First-principles data

We ran LDA on PtCo6Ir (No. 187) and found that its average volume per atom is 11.1 Å³/atom.
We ran MACE-MPA-0 (machine-learned potential) on PdZrSr2O6 (No. 225) and found that its average volume per atom is 13.6 Å³/atom.
When Cu3Ba2O5 (No. 65) is calculated with PBEsol, the average volume per atom is 14.6 Å³/atom.
When Au7PdCu (No. 163) is calculated with PET-OMAD-S (machine-learned potential), the average volume per atom is 16.1 Å³/atom.